DFT results

r2SCAN+rVV10 gives LiMg6InO8 [P4/mmm] a calculated band gap of 2.8 eV. DFT-PBEsol predicts that CuInPI [I2<sub>1</sub>2<sub>1</sub>2<sub>1</sub>, #24] has a lattice parameter a of 5.747 Å, a cell length b of 6.010 Å, a cell parameter along the c axis of 12.19 Å, a volumetric mass density of 5.307 g/cm³, a mean nearest-neighbour (NN) spacing of 2.418 Å and a shortest I–neighbor distance in the first coordination shell of 2.719 Å. SevenNet-0 (machine-learned potential) predicts that δ-TiH<sub>2</sub> [Fm-3m, #225] has a ΔE<sub>f</sub> of -0.5 eV per atom. In experiments on it, the formation enthalpy is -144 kJ/mol (cubic, 298 K). r2SCAN+rVV10 predicts that W<sub>2</sub>MoN<sub>3</sub> [P3m1, #156] (+2% biaxial strain in the (0001) plane) has a DOS within ~0.4 eV of E<sub>F</sub> of 0.697 states/eV per atom. DFT-PBE predicts that Y<sub>2</sub>V<sub>17</sub>B<sub>3</sub> [R-3m, #166] has a maximum site-projected spin moment of 0.000 μB. DFT-PBEsol gives ordered Ga<sub>0.25</sub>Al<sub>0.75</sub>N [P3m1, #156] a lattice parameter a of 3.130 Å, a cell parameter along the c axis of 10.08 Å, a volumetric mass density of 4.013 g/cm³, a mean nearest-neighbour (NN) spacing of 1.902 Å, a shortest Ga–neighbor distance in the first coordination shell of 1.925 Å and a longest Ga bond length in the first coordination shell of 1.964 Å. HSE06@PBE predicts that alpha-Sn<sub>2</sub>P<sub>2</sub>O<sub>7</sub> (-1% biaxial strain in the (001) plane) has a calculated band gap of 4.2 eV. PBE+D3(BJ) gives CuCl<sub>2</sub> [P4/mmm, #123] a ΔE<sub>f</sub> of -0.3 eV per atom. In the lab, CuCl2 (C2/m) shows a formation enthalpy of -220.1 kJ/mol (298 K). MACE-MPA-0+D3(BJ) (machine-learned potential) predicts that BiIn<sub>2</sub>GaO<sub>6</sub> [R3, #146] has a ΔE<sub>f</sub> of -1.7 eV per atom. PBE+D3(BJ) gives HfPtS<sub>2</sub>Se<sub>2</sub> [P-3m1, #164] a ΔE<sub>f</sub> of -0.9 eV per atom. PET-OMAD-S (machine-learned potential) gives Ta<sub>2</sub>S<sub>5</sub> [C2/m, #12] (remark: doubtful: it relaxed to a cell whose proportions differ from the given one's by over 8%) a lowest zone-center optical phonon frequency (negative if imaginary) of -58.74 1/cm. DFT (LDA) predicts that full-Heusler Co<sub>2</sub>MnGa has a DOS within ~0.2 eV of E<sub>F</sub> of 0.591 states/eV per atom, an average Fermi velocity of 1.980 10⁵ m/s, a spin polarization near E<sub>F</sub> of 63.33 % and a maximum site-projected spin moment of 2.926 μB. In the lab, it shows an ordered moment of 3 μB (L21, for Mn).